Calculated properties

## Cs3MoO4 (space group Pnma)
r2SCAN+U results
shear modulus: 5 GPa
elastic modulus (E): 15 GPa

## AgIr$_{3}$Rh$_{2}$Sb$_{4}$Se$_{8}$ (space group P$\bar{3}$)
r2SCAN+rVV10 results
shear modulus: 68 GPa
elastic modulus (E): 172 GPa

## Rh$_{2}$Se$_{3}$Si (space group Pm)
r2SCAN+rVV10 results
shear modulus: 71 GPa
elastic modulus (E): 183 GPa

## Ta3Mo5C4N4 (space group Pmm2)
r²SCAN results
shear modulus: 263 GPa
elastic modulus (E): 635 GPa

## Cu$_{3}$GdMnNi (space group Amm2)
r²SCAN results
shear modulus: 55 GPa
elastic modulus (E): 142 GPa

## FeB2 (space group Pmmn)
PBEsol results
shear modulus: 153 GPa
elastic modulus (E): 391 GPa

## RbPrCdS3 (space group Cmcm)
r2SCAN+rVV10 results
shear modulus: 15 GPa
elastic modulus (E): 37 GPa

## Co$_{2}$Cr$_{3}$NSi (space group Fd$\bar{3}$m)
PBEsol results
shear modulus: 148 GPa
elastic modulus (E): 371 GPa

## Si$_{10}$Ta$_{2}$W$_{3}$ (space group I4/mmm)
r²SCAN results
shear modulus: 187 GPa
elastic modulus (E): 436 GPa

## K$_{2}$O$_{2}$Pd (space group Immm)
PBEsol results
shear modulus: 19 GPa
elastic modulus (E): 53 GPa

## KSeTl (space group R3m)
r2SCAN+rVV10 results
shear modulus: 8 GPa
elastic modulus (E): 21 GPa

## TiSiO$_{4}$ (titanium orthosilicate) (space group Cmc2$_{1}$)
r²SCAN results
shear modulus: 68 GPa
elastic modulus (E): 148 GPa

## Bi$_{2}$Se$_{2}$Te (space group R3m)
r²SCAN results
shear modulus: 14 GPa
elastic modulus (E): 35 GPa

## Ag$_{5}$Sc$_{6}$ (space group Immm)
r²SCAN results
shear modulus: 28 GPa
elastic modulus (E): 74 GPa

## C$_{3}$In$_{2}$Te$_{3}$ (space group P3m1)
r2SCAN+rVV10 results
shear modulus: 20 GPa
elastic modulus (E): 53 GPa

## HgO$_{18}$W$_{6}$ (space group P6)
r²SCAN results
shear modulus: 51 GPa
elastic modulus (E): 135 GPa

## NiO$_{7}$Si$_{2}$Sn (space group C2)
r2SCAN+U results
shear modulus: 77 GPa
elastic modulus (E): 200 GPa

## 10H-carborundum (space group P3m1)
r²SCAN results
shear modulus: 203 GPa
elastic modulus (E): 469 GPa
observed: SiC (α, P63mc): shear modulus 177 GPa (ceramic, sintered), Young's modulus 414 GPa (ceramic)

## BC$_{3}$PSi$_{3}$ (space group R3m)
r2SCAN+rVV10 results
shear modulus: 194 GPa
elastic modulus (E): 445 GPa

## HfSnN2 (space group R-3m)
r2SCAN+rVV10 results
shear modulus: 78 GPa
elastic modulus (E): 202 GPa

## AgAlBe$_{3}$Te$_{5}$ (space group P1)
r2SCAN+rVV10 results
shear modulus: 30 GPa
elastic modulus (E): 76 GPa

## ordered Cd$_{0.75}$Zn$_{0.25}$Te (space group P$\bar{4}$3m)
r2SCAN+rVV10 results
shear modulus: 16 GPa
elastic modulus (E): 42 GPa

## CaO$_{3}$Pt (space group R$\bar{3}$)
r²SCAN results
shear modulus: 51 GPa
elastic modulus (E): 137 GPa

## GaMgRhZr (space group F$\bar{4}$3m)
r²SCAN results
shear modulus: 50 GPa
elastic modulus (E): 134 GPa

## Ac$_{2}$Be$_{2}$O$_{5}$ (space group C2/c)
r²SCAN results
shear modulus: 78 GPa
elastic modulus (E): 199 GPa

## LaNaPb$_{4}$Se$_{6}$ (space group I4$_{1}$/amd)
r²SCAN results
shear modulus: 25 GPa
elastic modulus (E): 63 GPa

## La3Co2Ga3O12 (space group Ia-3d)
r²SCAN results
shear modulus: 77 GPa
elastic modulus (E): 200 GPa

## C$_{4}$CaY (space group I4$_{1}$/amd)
r²SCAN results
shear modulus: 42 GPa
elastic modulus (E): 110 GPa

## CuO$_{2}$Pd (space group Pmmm)
r2SCAN+U results
shear modulus: 25 GPa
elastic modulus (E): 71 GPa

## CrSi$_{3}$Ta$_{4}$ (space group I4/mcm)
r²SCAN results
shear modulus: 139 GPa
elastic modulus (E): 344 GPa

## Ra3La(BO3)3 (space group R-3)
r²SCAN results
shear modulus: 30 GPa
elastic modulus (E): 78 GPa

## 2H delafossite copper(I) aluminate
r2SCAN+U results
shear modulus: 83 GPa
elastic modulus (E): 218 GPa